Calculated properties

Ba₂TiSe₄, slab model of the (100) surface, ≈7-Å-thick layer, indices in the ordered crystal's lattice basis
functional: vdW-DF3-opt1
remark: doubtful: the smearing may have much effect on the result
electron affinity: 4.30 eV

SmNi₂Si₂ [I4/mmm], (100) face, 4.0 Å thick layer
functional: r2SCAN+SOC
remark: doubtful: it includes the strain energy of another functional's geometry
E_surf: 1.58 J m-2

Ru2Ni3Al3Si2 [Amm2]
functional: DFT-r2SCAN
elastic Debye temperature θ_D: 550.6 K

YbCuPbSe₃ [Cmcm], neutral Pb on the Yb site, 36 atoms per supercell, pure elements as reference
functional: DFT-HSE06
remark: doubtful: it includes the strain energy of another functional's geometry
formation energy E_f: 3.48 eV

PtPdNi₂ [R3m]
functional: DFT-PBEsol
C12: 174.9 GPa
C13: 150.9 GPa
C33: 373.5 GPa
C44: 70.72 GPa
largest local magnetic moment (spin contribution): 0.797 Bohr magnetons
Poisson's ratio from the Hill-averaged bulk and shear moduli: 0.330

B₃PAsSb [Cm], (010) face, 8.5 Å thick layer
functional: MS1
computed E_g (direct): 1.112 eV

Cs₃K₂RbS₆ [Imm2]
functional: optB88-vdW
remark: doubtful: it includes the strain energy of another functional's geometry
formation energy referenced to the Imm2 phases of CsRbS₂ and CsKS₂: -0.335 meV per atom

V₂Ir₉Zn [P4/mmm], Ti dopant on a vanadium site, substitution level 1/8
functional: vdW-DF2
D(E) averaged from about 0.4 eV below to about 0.4 eV above E_F: 0.800 states/eV per atom

Bi₄CN₃₅ [P1]
functional: DD-r2SCANH
computed energy separation between the highest filled and lowest empty states: 2.424 eV
largest local magnetic moment (spin contribution): 0.269 Bohr magnetons

FeSbSe [P2₁/c], (010) face, 6.0 Å thick layer
functional: WC
electron affinity: 4.52 eV

MoFe₂Pt₃ [P4/mmm]
functional: DFT-r2SCAN
magnetization M: 1.19 μB per atom

Sc₂In₂S [R3̄m], (112̄0) face, 3.5 Å thick layer
functional: PET-MAD-S 1.6 (machine-learned potential)
E_surf: 0.92 J m-2

WNi₇ [P6̄m2], Mn dopant on a Ni site (site 3 of 3), substitution level 1/21
functional: DFT-PBEsol
energy of substitution: 0.21 eV

TaRh2Ni [I4/mmm], (100) surface, 7.7 Å film
functional: DFT-r2SCAN
average distance from each atom to its closest neighbor: 2.582 Å
vertical distance between the film's topmost and bottommost nuclei: 5.856 Å
min. internuclear distance: 2.538 Å

SnClBr [Pnma], neutral Br on the Cl site, 24-atom supercell
functional: r2SCAN+rVV10
avg. 1NN radial relaxation around the defect (+ outward, − inward): 0.085 Å
largest atomic shift in the host crystal: 0.092 Å

CuPt-ordered InGaSb₂, (112̄0) face, 8.9 Å thick layer
functional: DFT-r2SCAN
E_surf: 0.45 J m-2

Hf2S3Se [P-3m1], sheet, 1 layer
functional: PET-OMat-S+D3(BJ) (machine-learned potential)
cleavage energy E_cl: 0.40 J m-2

V₃C [Cmcm], O dopant on a C site, substitution level 1/6
functional: DFT-r2SCAN
energy of substitution: -1.54 eV

MgAgP [F4̄3m], (110) face, 4.3 Å thick layer
functional: HSE12s
valence band maximum below the vacuum level: 4.48 eV

FeCoPt [I4mm], (110) face, 7.6 Å thick layer
functional: DFT-PBEsol
E_surf: 2.53 J m-2

Ti₂TaSn [P4/mmm]
functional: PET-OMat-S (machine-learned potential)
V/N: 18.3 Å³/atom

Sc₄P₃S [Cmmm]
functional: DFT-r2SCAN
V/N: 18.5 Å³/atom

tetrataenite (NiFe), Bi dopant on a Fe site, substitution level 1/16
functional: DFT-r2SCAN
energy of substitution: 2.16 eV

CdAl₂SnO₆ [R3], neutral Al vacancy (site 1 of 2), 40 atoms per supercell, pure elements as reference
functional: PET-OMat-S (machine-learned potential)
formation energy E_f: 10.90 eV